Calculated properties

We ran TASK on r²SCAN+rVV10 geometries on a short-circuited Mo(110)/Hf₀.₅Zr₀.₅O₂(001)/Mo(110) capacitor with a polar Pca2_1 film (8 cation planes thick, ordered alloy, bcc Mo strained to fit the film, abrupt single-domain model, polarization counted from cubic fluorite, with 1/6 O added for each outermost cation at its top interface, polarized away from the top interface) (remark: not checked against measurements) and found that its E⊥ in the film (normal to the film plane, negative if opposing P) is 1.3 MV/cm. We ran LDA on r²SCAN+rVV10 geometries on a short-circuited W(110)/HfO₂(001)/W(110) capacitor with a polar Pca2_1 film (8 cation planes thick, bcc W strained to fit the film, abrupt single-domain model, polarization counted from cubic fluorite, with 1/2 O added and 1/2 H added for each outermost cation at its top interface, polarized away from the top interface) (remark: not checked against measurements) and found that its E⊥ in the film (normal to the film plane, negative if opposing P) is 1.7 MV/cm. We ran TASK on r²SCAN+rVV10 geometries on wurtzite Al₀.₈₆B₀.₁₄N(0001) sandwiched between short-circuited N-terminated WN(0001) electrodes (8 cation planes thick, ordered alloy with zigzag chains of the rarer cation, NiAs-type WN strained to fit the film, abrupt single-domain model) (remark: not checked against measurements; the electrode is strained by up to 5.5%; an electrode reconstructed) and found that its E⊥ in the film (normal to the film plane, negative if opposing P) is 3.6 MV/cm. When a polar Pca2_1 HfO₂(001) slab between the Ti faces of two TiN(111) electrodes shorted together (8 cation planes thick, rock-salt TiN strained to fit the film, abrupt single-domain model, polarization counted from cubic fluorite, with 1/2 O removed and 1/2 N added for each outermost cation at its top interface, polarized away from the top interface) is calculated with PBEsol on r²SCAN+rVV10 geometries (remark: not checked against measurements), the E⊥ in the film (normal to the film plane, negative if opposing P) is -1.4 MV/cm. When a Pca2_1 Hf₀.₅Zr₀.₅O₂(001) ferroelectric capacitor with Si-terminated CoSi₂(001) electrodes under short-circuit boundary conditions (8 cation planes thick, ordered alloy, fluorite-type CoSi2 strained to fit the film, abrupt single-domain model, polarization counted from cubic fluorite, with 1/2 O added and 1/2 H added for each outermost cation at its top interface, polarized toward the top interface) is calculated with RPBE on r²SCAN+rVV10 geometries (remark: not checked against measurements; the electrode is strained by up to 5.1%; an electrode reconstructed), the E⊥ in the film (normal to the film plane, negative if opposing P) is -5.1 MV/cm. When a short-circuited Pt(111)/Hf₀.₅Zr₀.₅O₂(111)/Pt(111) capacitor with the film in the ferroelectric Pca2_1 phase (6 cation planes thick, ordered alloy, fcc Pt strained to fit the film, abrupt single-domain model, polarization counted from cubic fluorite, with Ta in place of all the outermost cations and 1/2 O added for each outermost cation at its top interface, polarized toward the top interface) is calculated with RPBE on r²SCAN+rVV10 geometries (remark: not checked against measurements; an electrode reconstructed), the E⊥ in the film (normal to the film plane, negative if opposing P) is -1.4 MV/cm. When a shorted capacitor of polar (Pca21) Hf0.5Zr0.5O2 (001) between Ti-ended TiN(111) electrodes (8 cation planes thick, ordered alloy, rock-salt TiN strained to fit the film, abrupt single-domain model, polarization counted from cubic fluorite, with Zr in place of all the outermost cations at its top interface, polarized toward the top interface) is calculated with PBEsol on r²SCAN+rVV10 geometries (remark: not checked against measurements), the E⊥ in the film (normal to the film plane, negative if opposing P) is -2.1 MV/cm.